Calculations on Sc2Tb in R-3m with r2SCAN (remark: 4f moments left out) yield a net magnetization of 0.00 μB/atom.
Calculations on Al5CoFe4 in P4/mmm with r2SCAN yield an enthalpy of formation of -0.29 eV/atom.